Computed values

Formula; Symmetry; Functional; Remark; Highest zone-center phonon [cm-1]
double perovskite PtCoLa2O6; -; PBEsol; without LO-TO splitting; 556
InAu3Sn3; R-3; PBEsol; without LO-TO splitting; 145
ScIrBi; F-43m; PET-OMAD-S (machine-learned potential); without LO-TO splitting; 201
V2Hf2C3; C2/m, No. 12; SevenNet-l3i5 (machine-learned potential); without LO-TO splitting; 716
Ni2As; Fm-3m, No. 225; SOGGA; without LO-TO splitting; 277
RuK2Cl4Br2; I4/mmm, No. 139; PET-OMat-S (machine-learned potential); without LO-TO splitting; 309
Ag2CuAl2; R3m; SevenNet-l3i5 (machine-learned potential); without LO-TO splitting; 319
RuNb7; I4/mmm, No. 139; PET-OMat-S (machine-learned potential); without LO-TO splitting; 237
Hf2Zn2Ga; P4/mbm; SevenNet-l3i5 (machine-learned potential); without LO-TO splitting; 276
Co2HfSc; P4/mmm, No. 123; PBEsol; without LO-TO splitting; 269
Al2AgMgSr; Imm2, No. 44; PET-OMat-S (machine-learned potential); without LO-TO splitting; 273
Ni3Pd4TiGe4; P-42m, No. 111; r²SCAN; without LO-TO splitting; 302
Ti2Ni2Sn; P42/mnm; MACE-MPA-0 (machine-learned potential); without LO-TO splitting; 249
Fe5Co3Pd2; P4/mmm; PET-OMat-S (machine-learned potential); without LO-TO splitting; 268
SnPd7P2; Fmmm, No. 69; PBEsol; "doubtful: it relaxed to a cell whose proportions differ from the given one's by over 8%; without LO-TO splitting"; 323
RuPt2Al4; R-3m; PBEsol; without LO-TO splitting; 360
Al5CuCo2Ru2; P4/mmm, No. 123; SevenNet-l3i5 (machine-learned potential); without LO-TO splitting; 374
aluminum orthoniobate; I4_1md, No. 109; SevenNet-0 (machine-learned potential); without LO-TO splitting; 821
Ni2CoV2Si4; I4mm, No. 107; MACE-MPA-0 (machine-learned potential); without LO-TO splitting; 326
NiZrSi; P6_3mc, No. 186; PBEsol; without LO-TO splitting; 362
Pd3Ni2; C2/c; MEAM (force field); without LO-TO splitting; 232
AgBa4Ge; C2/c, No. 15; PBEsol; without LO-TO splitting; 112
IrV2WO8; Imm2, No. 44; PBEsol; without LO-TO splitting; 756
Al2Zn2Ca; P4/nmm, No. 129; PBEsol; without LO-TO splitting; 321
NiRuMo2; I4/mmm, No. 139; PET-OMat-S (machine-learned potential); without LO-TO splitting; 238
Mo4W5Ta; P4/mmm, No. 123; PBEsol; without LO-TO splitting; 269
FeRuTiGe; F-43m, No. 216; PET-OMat-S (machine-learned potential); without LO-TO splitting; 261
VNb3; Fm-3m, No. 225; PET-MAD-S 1.6 (machine-learned potential); without LO-TO splitting; 208
Ca3YHf2As6; C2/m; PBEsol; without LO-TO splitting; 243
Cu2MgSiSSe3; Cm, No. 8; PBEsol; without LO-TO splitting; 458
GaVHf; P4/nmm, No. 129; PBEsol; without LO-TO splitting; 281
V2PdS2Se4; C2/m, No. 12; rVV10; without LO-TO splitting; 368